Calculated properties

Crystal	Symmetry	Case	Theory	Remark	Result
Np2Ni2In	P4/mbm	Sn_In, 1 of 6 replaced	DFT-HSE06	not the ground state	N(E) within ~0.4 eV of E_F 0.529 states/eV per atom; near-E_F spin polarization 14.75 %; total spin moment m_s of the cell 47.36 μ_B; highest spin magnetic moment among all atomic sites 3.555 μ_B
Zr10Si7	P-31m	Sn substituting for Si (6-fold site), 1 in 21	DFT-HSE06	-	N(E) within ~0.4 eV of E_F 0.454 states/eV per atom
Zr2TaSe5Te	P1	neutral Ta vacancy, 36-atom cell	r2SCAN+D3(BJ)	-	N(E) within ~0.4 eV of E_F 0.197 states/eV per atom
HfZrCTe	P63mc	neutral Hf-on-Zr antisite, 32-atom cell	DFT-PBEsol	-	N(E) within ~0.4 eV of E_F 0.254 states/eV per atom